First-principles data

Zn2SnSeSCl4 (Pcca) was studied in r2SCAN+rVV10 with independent particles and HSE06's gap, at 589 nm, where its optical birefringence at λ = 589 nm (provided ħω is below the direct bandgap) equals 0.001 and its index of refraction at λ = 589 nm (if hν is below the direct bandgap) equals 2.13.
Within r²SCAN, ordered Sr0.5Ca0.5B6O4N4 (C2) is found to have a Debye-averaged speed of sound of 3.58 km s⁻¹, a maximum sound velocity over all directions of 14.51 km s⁻¹, a lowest elastic wave velocity along any direction of 2.15 km s⁻¹, an acoustic impedance Z (polycrystal) of 20.9 MRayl and a minimum lattice thermal conductivity at 300 K (Cahill model) of 1.46 W/m·K.